When La4O3N (Cmmm) is calculated with DFT (r2SCAN), the interband ε2 (0.5 eV) is 13, the interband ε2 (0.75 eV) is 3.1, the interband ε2 (1 eV) is 1.0, the interband ε2 (1.25 eV) is 0.43, the interband ε2 (1.5 eV) is 0.23 and the interband ε2 (2 eV) is 1.0. We ran DFT (r2SCAN) on Pt2NiSr2 (Immm) and found that its interband ε2 (0.5 eV) is 63, its interband ε2 (0.75 eV) is 26, its interband ε2 (1 eV) is 22, its interband ε2 (1.25 eV) is 16, its interband ε2 (1.5 eV) is 14 and its interband ε2 (2 eV) is 14. When HgGd (Pm-3m) is calculated with DFT (r2SCAN), the interband ε2 (0.5 eV) is 21, the interband ε2 (0.75 eV) is 34, the interband ε2 (1 eV) is 45, the interband ε2 (1.25 eV) is 25, the interband ε2 (1.5 eV) is 20 and the interband ε2 (2 eV) is 14. When Y6CaS8 (Fm-3m) is calculated with DFT (r2SCAN), the interband ε2 (3 eV) is 0.26 and the interband ε2 (5 eV) is 4.7. When CuZr4P (P4/mcc) is calculated with DFT (r2SCAN), the interband ε2 (3 eV) is 12 and the interband ε2 (5 eV) is 8.1. When Zn9Au2Sr3 (Immm) is calculated with DFT (r2SCAN), the interband ε2 (3 eV) is 8.5 and the interband ε2 (5 eV) is 4.1. We ran r2SCAN+rVV10 on Nb3S4 (P-3m1) and found that its interband ε2 (3 eV) is 12 and its interband ε2 (5 eV) is 8.1. When NbFeEuCaO6 (F-43m) is calculated with r2SCAN+U, the interband ε2 (3 eV) is 0.15 and the interband ε2 (5 eV) is 5.0. When Pd7Hg3Ba2O14 (C2/m) is calculated with DFT (r2SCAN), the interband ε2 (0.5 eV) is 0.99, the interband ε2 (0.75 eV) is 0.99, the interband ε2 (1 eV) is 1.6, the interband ε2 (1.25 eV) is 3.6, the interband ε2 (1.5 eV) is 4.6 and the interband ε2 (2 eV) is 8.1. We ran DFT (r2SCAN) on Sn4Ag3PtBa2 (P-4m2) and found that its interband ε2 (0.5 eV) is 50, its interband ε2 (0.75 eV) is 31, its interband ε2 (1 eV) is 35, its interband ε2 (1.25 eV) is 18, its interband ε2 (1.5 eV) is 15 and its interband ε2 (2 eV) is 9.7. We ran r2SCAN+rVV10 on In2Eu3P4 (Pnnm) and found that its interband ε2 (3 eV) is 11 and its interband ε2 (5 eV) is 10. When CuIr9V2 (P4/mmm) is calculated with DFT (r2SCAN), the interband ε2 (3 eV) is 23 and the interband ε2 (5 eV) is 8.7.